formula, space group, system, theory, result
tetragonal PdO, P42/mmc, "P substituting for O, 1 in 16", DFT (r2SCAN), cell parameter a 3.071 Å; unit cell dimension c 5.443 Å; avg. dopant–NN distance (4 neighbors) 2.153 Å; per-atom volume change ΔV/V0 2.625 %
tetragonal NiPd2Sc3, P4/mmm, "Co_Pd, substituted fraction x = 1/8", hybrid DFT (HSE06), electronic density of states near the Fermi level (within about 0.4 eV) 0.512 states/eV per atom
InNiPdY, -, "(110)-oriented film, roughly 9 Å in thickness, outermost In sites occupied by Sn", DFT (r2SCAN), electronic density of states near the Fermi level (within about 0.2 eV) 0.581 states/eV per atom
trigonal PtS10Sn4, P-3m1, "neutral Va_Sn (site 2 of 2), supercell of 45 atoms", r2SCAN+D3(BJ), average nearest-neighbor outward relaxation at the defect site -0.242 Å; greatest distance moved by any host atom 1.931 Å